Calculated properties

amorphous SiO2 with 4.1 OH per nm², reaction [C2H3O2]* + HfCp2Cl2 → Cl* + [C2H3O2]Hf(C5H5)2Cl (HfCp2Cl2 = dichlorobis(cyclopentadienyl)hafnium) at a full inhibitor layer of acetic acid (bound by AcOH + OH* → C2H3O2* + H2O; 3.4 per nm²), 1.45 nm² cell, gas at 10 Pa
functional: transition-state theory on r2SCAN+rVV10
remark: not checked against measurements; a spectator ligand has slipped on or left its metal; from a constrained structure, not a true saddle; one patch of a glass that a learned potential made; the slab has a lower form; with estimated vibrations
log10 of the net rate per site in s⁻¹, ignoring competing reactions (150 °C): -19.5
log10 of the net rate per site in s⁻¹, ignoring competing reactions (250 °C): -16.4
log10 of the net rate per site in s⁻¹, ignoring competing reactions (350 °C): -14.3

amorphous Si$_{3}$N$_{4}$ film surface with NH$_{2}$ and NH site densities of 4.3 and 4.3 nm⁻², respectively, reaction [C5H7O2]* + Hf(NEtMe)4 → NEtMe* + [C5H7O2]Hf(NEtMe)3 (Hf(NEtMe)4 = tetrakis(ethylmethylamido)hafnium) at a full inhibitor layer of acetylacetone (enol) (bound by Hacac + NH2* → C5H7O2* + NH3; 3.4 per nm²), less one molecule per cell,, lateral cell area 1.16 nm², under 10 Pa of gas
functional: transition-state theory on r2SCAN+rVV10
remark: not checked against measurements; crowded by its periodic images; from a constrained structure, not a true saddle; its edge-sharing tetrahedra may be unusually reactive; one patch of a glass that a learned potential made; the final products' energy is unknown; the slab has a lower form; with estimated vibrations
log10 of the net rate per site in s⁻¹, ignoring competing reactions (150 °C): -39.2
log10 of the net rate per site in s⁻¹, ignoring competing reactions (250 °C): -32.7
log10 of the net rate per site in s⁻¹, ignoring competing reactions (350 °C): -28.2

clean (0001) surface of ruthenium, reaction Ru(C6H6)(chd) → C12H13Ru* + H* (by C-H scission; Ru(C6H6)(chd) = (benzene)(1,3-cyclohexadiene)ruthenium) at a full inhibitor layer of bis(dimethylamino)dimethylsilane (bound by SiMe2(NMe2)2 → SiC6H17N2* + ½ H2; 1.9 per nm²), less one molecule per cell,, lateral cell area 1.57 nm², under 10 Pa of gas
functional: transition-state theory on rev-vdW-DF2//r2SCAN+rVV10
remark: not checked against measurements; a higher saddle may lie on the way; assumes that the H is carried off; with estimated vibrations
log10 of the net rate per site in s⁻¹, ignoring competing reactions (150 °C): 4.2
log10 of the net rate per site in s⁻¹, ignoring competing reactions (250 °C): 4.2
log10 of the net rate per site in s⁻¹, ignoring competing reactions (350 °C): 4.1

amorphous Al2O3 with 7.2 OH per nm², reaction C3H9OSi* + H2 → C3H10OSi + H* at a full inhibitor layer of chlorotrimethylsilane (bound by SiMe3Cl + H* → SiC3H9* + HCl; 2.7 per nm²), 1.11 nm² cell, gas at 10 Pa
functional: transition-state theory on optB88-vdW//r2SCAN+rVV10
remark: r2SCAN+rVV10 missed its lab check on layers' densities and losses; one patch of a glass that a learned potential made; other bonds change too; the slab has a lower form
log10 of the net rate per site in s⁻¹, ignoring competing reactions (150 °C): -21.6
log10 of the net rate per site in s⁻¹, ignoring competing reactions (250 °C): -16.0
log10 of the net rate per site in s⁻¹, ignoring competing reactions (350 °C): -12.4
log10 of the net rate per site in s⁻¹, ignoring competing reactions (450 °C): -10.2

clean (110) surface of tungsten, reaction Mo(CO)6 → Mo(CO)5* + CO* at a full inhibitor layer of bis(dimethylamino)dimethylsilane (bound by SiMe2(NMe2)2 → SiC4H12N* + C2H6N*; 1.3 per nm²), lateral cell area 1.48 nm², under 10 Pa of gas
functional: transition-state theory on optB88-vdW//r2SCAN+rVV10
remark: not checked against measurements; from a constrained structure, not a true saddle; other bonds change too; the inhibitors move aside, over an unknown barrier; the rate leaves out the wait in a deeper state, so may be far too fast; the top may be a constrained point on the way into the layer; with estimated vibrations
log10 of the net rate per site in s⁻¹, ignoring competing reactions (150 °C): -2.5
log10 of the net rate per site in s⁻¹, ignoring competing reactions (250 °C): -2.5
log10 of the net rate per site in s⁻¹, ignoring competing reactions (350 °C): -2.4